Computed values

Formula & Symmetry & System & Functional & Result \\
\hline
CoRhMoAl & Pmmm & at 7.5 GPa & DFT-r2SCAN & electronic density of states near the Fermi level (within about 0.2 eV) 0.832 states/eV per atom; ⟨v_F⟩ 3.199 10⁵ m/s; spin polarization around the Fermi energy 13.47 %; highest spin moment of any atom 1.508 μB \\
ScNbMo2Fe2 & Imm2 & - & PW91 & electronic density of states near the Fermi level (within about 0.2 eV) 1.097 states/eV per atom \\